Simulation summary

amorphous SiO₂ surface with 1.4 free OH/nm², etch step (*O)3Si(OH) + HCl(g) → (*O)3SiCl + H2O(g) (HCl replacing OH), Si center with Si-O distances of 1.62, 1.64, 1.64 and 1.66 Å before reaction, 1.62 Å bond cleaved, 1.45 nm² simulation cell; transition-state theory on r2SCAN+rVV10 (remark: this method missed its lab check on barriers; one patch of a glass that a learned potential made; one site of one small amorphous model; other bonds change too; the surface is metastable, as it has a lower form); common logarithm of the rate coefficient in s⁻¹ for crossing the barrier from the adsorbed state at 25 °C -9.8; common logarithm of the rate coefficient in s⁻¹ for crossing the barrier from the adsorbed state at 250 °C -0.4; common logarithm of the rate coefficient in s⁻¹ for crossing the barrier from the adsorbed state at 600 °C 4.5